Computed values

monoclinic HfO₂ (P2₁/c, monoclinic), Tiᵢ, spin magnetic moments of 1 and 0 μB in charge states +1 and 0, respectively / HISS (remark: the spin is unsure; such values missed their lab check) / vertical optical transition energy for electron ionization at q = 0 1.68 eV
a-InGaZnO (In:Ga:Zn = 3:1:1), Ga atom (bonded to 5 O at 1.82 to 2.12 Å), quenched sample no. 1, free of defects / LAK on r²SCAN geometries (remark: such values missed their lab check; a learned potential made the glass) / C_Q(⁷¹Ga) 21.9 MHz
tetragonal (P42/nmc) HfO2 with Zr on 50% of the cation sites, with the dopants filling adjacent cation planes in turn, normal to the polar phase's b axis, stress-free, Hf16Zr16O64 cell / LDA (remark: not checked against measurements) / mean high-frequency relative permittivity 5.41
(10-10) 180° domain wall in wurtzite Al₀.₈₃₃Mg₀.₀₈₃Zr₀.₀₈₃N, IDB* zigzag wall, one random alloy configuration, 216-site supercell / r²SCAN+rVV10 / mean bond distance around Al atoms in the domain interior 1.900 Å / mean bond distance around Mg atoms in the domain interior 2.054 Å / mean bond distance around Zr atoms in the domain interior 2.053 Å / average aluminum bond length at the domain wall 1.895 Å / average magnesium bond length at the domain wall 2.064 Å / average zirconium bond length at the domain wall 2.083 Å
half-Heusler MgAuSn / r²SCAN + spin-orbit coupling (remark: not checked against measurements) / AFS (sum of spin-up and spin-down) 24.2 Å⁻² / average Fermi velocity 10.5 ×10⁵ m/s / density of states at the Fermi level 0.335 states/(eV atom)
amorphous SiO2 with 4.1 OH per nm², reaction O-H* + Hf(NO3)4 → O-Hf(NO3)3* + HNO3 at a full inhibitor layer of (dimethylamino)trimethylsilane (bound by SiMe3(NMe2) + H* → SiC3H9* + C2H7N; 2.8 per nm²), 1.45 nm² cell, gas at 10 Pa / transition-state theory on optB88-vdW//r²SCAN+rVV10 (remark: not checked against measurements; one patch of a glass that a learned potential made; the slab has a lower form; with estimated vibrations) / log10 of the rate constant from the adsorbed state in s⁻¹ at 250 °C -10.5
7L MoSe₂ (AbA BcB CaC AbA BcB CaC AbA), bottom-up stacking notation, uppercase anions / HSE06-D3(BJ) on r²SCAN+rVV10 geometries (remark: not checked against measurements) / electrostatic potential jump from the vacuum below to the vacuum above -288.5 mV / P_2D (out of plane, positive upward) -2.554 pC/m
Hdmpd adsorbed on Ru(10-15), Hdmpd: 2,4-dimethyl-1,3-pentadiene / detailed balance with unit sticking on RPBE//rev-vdW-DF2 (remark: the same calculation in rev-vdW-DF2 missed its lab check on binding energies) / log10 of the desorption rate constant in s⁻¹ at 200 °C 2.4 / log10 of the desorption rate constant in s⁻¹ at 300 °C 5.3 / log10 of the desorption rate constant in s⁻¹ at 400 °C 7.2
low-density non-crystalline InGaZnO₄ (mass density 4.75 g/cm³), Ga atom (bonded to 4 O; 3.38 Å from the defect) at interstitial H (charge -1; as a hydroxyl; nearest metals Zn at 2.5 Å, In at 2.9 Å, Ga at 3.3 Å, Ga at 3.4 Å and Zn at 3.6 Å) / HSE06 on r²SCAN geometries (remark: such values missed their lab check; a learned potential made the glass; it may ionize in a larger cell; metals trap two of the electrons, and in HSE06 such forms are almost never as stable as charge +1) / C_Q(⁷¹Ga) 12.1 MHz
Si(111), with one H on each top Si atom, etch step (*Si)GeBr3 + Br(g) → *Si• + GeBr4(g) (Br• breaking the last Ge-Si back bond, from the Ge side), 1.15 nm² cell / rev-vdW-DF2//r²SCAN+rVV10 (remark: not checked against measurements) / energy of the desorbed gaseous product relative to its adsorbed state 0.39 eV
TiOsP (P-62m), r2SCAN structure / r²SCAN + Boltzmann transport with a constant mean free path (remark: this method missed its lab check; a component's sign depends on the scattering that is assumed; so anisotropic that a polycrystal's value can lie far from the mean) / weak-field ordinary Hall coefficient at 295 K with the magnetic field along the a axis 1.03 ×10⁻¹⁰ m³/C / 295 K low-field ordinary Hall coefficient (B along c, electrons negative, holes positive) 9.47 ×10⁻¹⁰ m³/C / 295 K ordinary Hall coeff. (low field, avg. over directions, − for electrons, + for holes) 3.84 ×10⁻¹⁰ m³/C
OH/NH-covered β-Si₃N₄(0001), with 6.0 OH nm⁻² and 6.0 NH nm⁻², reaction N-H* + hexyne → N-(hexyne·H)* (hexyne = 3-hexyne), 1.50 nm² surface unit cell / HSE06-D3(BJ)//r²SCAN+rVV10 (remark: r2SCAN+rVV10 missed its lab check on barriers; a higher saddle may lie on the way; an unconfirmed saddle; the slab has a lower form) / activation barrier relative to the adsorbed state 3.86 eV / transition-state energy relative to the separated reactants 3.19 eV
diffusion of the Ni self-interstitial in bulk fluorite NiSi2 / RPBE (remark: not checked against measurements; a path might leave an antisite behind) / activation barrier for migration 1.40 eV
reaction [Ni(NO₃)(H₂O)₅]⁺ + NO₃⁻ ⇌ [Ni(NO₃)₂(H₂O)₄] + H₂O in water, ligand, in any protonation state: nitrate / PBE0-D3(BJ)/SMD//B3LYP-D4 with 12 explicit outer waters (remark: the same calculation in ωB97M-V/SMD missed its lab check; the method's mean absolute error on like measurements is 2.2 log units) / lg K for complex formation at 25 °C 1.8
Al-doped rutile TiO₂ with 2 Al replacing Ti and 1 O vacancy per 8 formula units, most stable configuration found, (110)-oriented film coherently strained on RuO₂, Cm symmetry, ideal rutile axes with a ≤ b / LDA (remark: not checked against measurements; undoped rutile TiO2 comes out much too soft; includes local shifts around the defects) / mean polar displacement Δ_Ti along a 0.035 Å / mean polar off-centring of titanium along the b axis 0.035 Å / average c-axis polar displacement of titanium atoms 0.097 Å
F diffusion into the Mo(110) surface, the most weakly bound atom of an adsorbed layer of 5.3 F atoms/nm² (3 per cell), with the others left on the surface, from its most stable site on the surface to that 2.15 to 4.3 Å deep / RPBE + harmonic transition-state theory on rescaled rev-vdW-DF2 geometries and vibrations (remark: not checked against measurements; the saddle leads to a state with another adatom moved) / log₁₀[k(200 °C)/s⁻¹] -51.3 / log₁₀[k(300 °C)/s⁻¹] -40.3 / log₁₀[k(400 °C)/s⁻¹] -32.5
Ga-Zn-O in the amorphous phase (Ga:Zn at. ratio 1:1), Ga atom (bonded to 4 O; 3.82 Å from the defect) at an O vacancy holding one H (charge -1; as H on metal; the missing O was bonded to 2 Ga and 2 Zn; nearest metals Zn at 1.9 Å, Ga at 2.1 Å, Ga at 2.1 Å, Zn at 2.2 Å and Zn at 3.2 Å) / r²SCAN (remark: not checked against measurements; a learned potential made the glass; metals trap two of the electrons, and in HSE06 such forms are almost never as stable as charge +1; without the cell's charged background, about 0.2 eV higher per unit of positive charge; with the core hole its sign may differ) / initial-state Ga 1s core-level shift (CLS) from the mean Ga binding energy in the defect-free film 0.12 eV / change in the atom's initial-state Ga 1s binding energy on introducing the defect -0.01 eV
clean Co(0001), tricarbonyl(trimethylenemethane)ruthenium adsorbed on a full inhibitor layer of bis(dimethylamino)dimethylsilane (bound by SiMe2(NMe2)2 → SiC6H17N2* + ½ H2; 0.7 per nm²), surface cell area 1.47 nm², p = 10 Pa / transition-state theory on r²SCAN+rVV10 (remark: not checked against measurements; with estimated vibrations) / log10 of the equilibrium site occupancy (fraction of sites) by the intact molecule at 250 °C, neglecting reactions 0.0
Br-covered Au(111) (3.4 Br atoms per nm² on the terrace), etch step *AuBr + *Br → AuBr2(g) (the Au is an adatom, and takes Br from the terrace), surface unit cell of 1.16 nm² / r²SCAN+rVV10 (remark: not checked against measurements; the open-shell product is less sure) / reaction energy with the separated products as the final state 2.53 eV / energy of the desorbed gaseous product relative to its adsorbed state 3.03 eV
Σ15 (5-12)[11-2] symmetric tilt grain boundary in bcc W / r²SCAN / maximum interstitial hole radius (hole center to nearest nucleus) 2.23 Å
the reaction RhH(PF3)2* → RhH(PF3)* + PF3* on Al/Rh-terminated RhAl(110) / harmonic transition-state theory on r²SCAN+rVV10//rev-vdW-DF2 (remark: the same calculation in rev-vdW-DF2 missed its lab check on barriers; no saddle, as the path falls straight to the products) / log10 of the forward rate coefficient in s⁻¹ at 200 °C 6.9 / log10 of the forward rate coefficient in s⁻¹ at 300 °C 8.0 / log10 of the forward rate coefficient in s⁻¹ at 400 °C 8.8 / 300 °C reverse rate constant per site at unit coverages, log10(k/s⁻¹) 3.3
perovskite-type SrSnO₃, (110) thin film at a biaxial misfit strain of -2%, Pnma symmetry, a ≤ b in pseudocubic notation / PBEsol on r²SCAN+rVV10 geometries (remark: not checked against measurements) / average Born effective charge of O along the a axis -2.27 e / average Born effective charge of O along the b axis -2.27 e / average Born effective charge of O along the c axis -2.24 e
Bi-substituted SiGe (F-43m, Ge-site dopant fraction 6.25%, dopant concentration 1.5×10²¹ cm⁻³), ordered alloy phase, periodic dopants in the neutral charge state, undoped r2SCAN lattice vectors, spin-orbit effects omitted / HSE06 on r²SCAN geometries (remark: not checked against measurements) / EV(doped) − EV(undoped) with the host cores aligned -0.051 eV / unfolded weight at the valence band edge Ev 98 % / VBM weight on Bi 5.1 % / doping-induced conduction band edge shift (aligned at the host cores) -0.200 eV / spectral weight retained by the conduction band edge 87 % / projection of the CBM state onto Bi 9.6 %
gas-phase reaction Mo(CO)5(thf) → Mo(CO)5 + THF, thf: tetrahydrofuran / PBE0-D3(BJ) / Mo-O bond distance to the departing ligand in the reactant complex 2.285 Å / total Mayer-Wiberg bond order to the leaving ligand 0.20 / relaxed force constant of the breaking bond 96 N/m / QTAIM charge of the leaving ligand in the reactant 0.05 e / electronic dissociation energy to frozen fragments 112 kJ/mol
reaction AlH3(N(CH3)3)* → AlH2(N(CH3)3)* + H* on Ir(111) precovered with 11.6 Al per nm², 1.03 nm² surface supercell / harmonic transition-state theory on optB88-vdW//rev-vdW-DF2 (remark: the same calculation in rev-vdW-DF2 missed its lab check on clean surfaces' barriers; the surface itself rearranges; an adsorbed state may be short-lived; the search may have missed a lower arrangement of the layer; no saddle, as the path falls straight to the products; may be too fast, as any rise to the separated fragments isn't counted) / log10 of the forward rate coefficient in s⁻¹ at 200 °C 13.0 / log10 of the forward rate coefficient in s⁻¹ at 300 °C 13.1 / log10 of the forward rate coefficient in s⁻¹ at 400 °C 13.1
the gas-phase ion-pair formation e⁻ + CdCl2 → CdCl⁺ + Cl⁻ + e⁻ / B2GP-PLYP-D3(BJ)//ωB97X-D3(BJ) (remark: not checked against measurements) / 0 K thermochemical threshold energy 8.96 eV
Hf₂Ni₃Si₄ (Cmce, orthorhombic), after r2SCAN structural relaxation, unit cell with a < c < b / r²SCAN + spin-orbit coupling + Boltzmann transport with a constant relaxation time (remark: the same calculation in r2SCAN missed its lab check on Hall coefficients for a constant mean free path; a component's sign depends on the scattering that is assumed; so anisotropic that a polycrystal's value can lie far from the mean) / weak-field ordinary Hall coefficient at 295 K with the magnetic field along the a axis 14.5 ×10⁻¹⁰ m³/C / weak-field ordinary Hall coefficient at 295 K with the magnetic field along the b axis 2.86 ×10⁻¹⁰ m³/C / 295 K low-field ordinary Hall coefficient (B along c, electrons negative, holes positive) 1.51 ×10⁻¹⁰ m³/C / 295 K ordinary Hall coeff. (low field, avg. over directions, − for electrons, + for holes) 6.29 ×10⁻¹⁰ m³/C
O at an interstitial site in amorphous In-Ga oxide (In:Ga = 1:5 at. ratio), at a site where it rests at charge 0 as a peroxide ion, with O bonded to Ga at 1.96 Å, Ga at 1.98 Å, and O bonded to In at 2.06 Å, In at 2.26 Å, Fermi level at the conduction band minimum, against ½O2 / HISS (remark: a learned potential made the glass; not checked against measurements, and a related check on crystals missed; one site in one model) / formation energy in charge state 0 1.00 eV / formation energy in charge state -2 -2.78 eV
gaseous SnH2(NH3)⁻, doublet, in loosely held pieces, anion of: amminedihydridotin / ωB97X-D3(BJ) / shortest Sn–H distance 1.800 Å / interatomic distance d(Sn-N) 3.946 Å
gaseous InFI2, name: fluorodiiodoindium / binary-encounter-Bethe (BEB) theory on Hartree-Fock orbitals with an ωB97M-V threshold (remark: not checked against measurements) / maximum total electron ionization cross section σ_max 13.8 Å² / electron energy at the peak of the ionisation cross section 66 eV
a regular O atom near the interface of amorphous Al2O3 on amorphous InGa3Zn2O8, 5.1 Å into the amorphous Al2O3 from interface 2, total charge +1, reaction: O-H → H on another O, sought towards the channel's middle / r²SCAN (remark: one path at one site in one model; only H's modes are counted; not checked against measurements) / zero-point vibrational energy (ZPVE) correction to the forward barrier height, with H -0.115 eV / ZPE correction to the forward barrier (D) -0.082 eV / ΔZPE‡_rev (H) -0.106 eV / zero-point shift of the backward barrier, ²H -0.075 eV / ZPE(final state) − ZPE(initial state), H isotope -0.009 eV / ZPE correction to the reaction energy (D) -0.007 eV
the gas-phase protolysis TaF5 + HN(CH3)2 → Ta(N(CH3)2)F4 + HF / PW6B95-D3(BJ)//ωB97X-D3(BJ) (remark: the same calculation in ωB97M-V missed its lab check on activation energies; the saddle lies below the separated products) / enthalpy of activation at 298 K (singlet pathway, from separated reactants) 38.7 kJ/mol